Q: What does HSE give for Ca6N3HI2 (P-3m1)?
A: The computed least direct gap is 3.35 eV, the computed band gap with spin-orbit coupling is 2.84 eV, the density is 3.63 g/cm³ and the energy above competing phases is 17 meV/atom.